Simulation summary

When an In atom (bonded to 5 O; 2.74 Å from the defect) at interstitial H (charge -1; as a hydroxyl; nearest metals Ga at 2.4 Å, Zn at 2.7 Å, In at 2.7 Å, In at 2.9 Å and Ga at 2.9 Å) in a-InGaZnO$_4$ (low density, 4.75 g/cc) is calculated with r²SCAN (remark: not checked against measurements; a learned potential made the glass; it may ionize in a larger cell; metals trap two of the electrons, and in HSE06 such forms are almost never as stable as charge +1; without the cell's charged background, about 0.2 eV higher per unit of positive charge; with the core hole its sign may differ), the initial-state In 1s core-level shift (CLS) from the mean In binding energy in the defect-free film is -0.26 eV and the In 1s binding energy shift without final-state effects, relative to the same atom in the absence of the defect is 0.07 eV. When gaseous AlH2(hfac) (10 Pa in 100 Pa of N2, hfac: hexafluoroacetylacetonate) is calculated with unimolecular rate theory on ωB97M-V//PBE0-D3(BJ) (remark: this method missed its lab check on main-group rates), the log10 of an upper bound on the total one-step unimolecular decomposition rate in s⁻¹ at 100 °C is -21.3, the log10 of an upper bound on the total one-step unimolecular decomposition rate in s⁻¹ at 200 °C is -13.3, the log10 of an upper bound on the total one-step unimolecular decomposition rate in s⁻¹ at 300 °C is -8.2, the log10 of an upper bound on the total one-step unimolecular decomposition rate in s⁻¹ at 400 °C is -4.5 and the temperature at which the upper bound on the total single-step unimolecular decomposition rate constant reaches 0.01 s⁻¹ is 490 °C. When HNMe2-adsorbed clean Rh(111) slab (molecularly adsorbed at 1.01 per nm²) is calculated with rev-vdW-DF2, the shortest N_ads–Rh_surf bond distance is 2.17 Å. We ran r2SCAN+rVV10 on polar orthorhombic (Pca2_1) ZrO$_2$, La on 6.25% of cation sites, Ce on 3.12% of cation sites, compensating O vacancies on 1.56% of O sites (zero external stress, one special quasi-random Zr$_{29}$La$_2$CeO$_{63}$ cell, domain-wall-free switching with interchange of the spacer and polar layers) and found that its average volume per cation in the transition-state structure is 34.87 Å³ and its computed band gap (at the transition state) is 2.52 eV.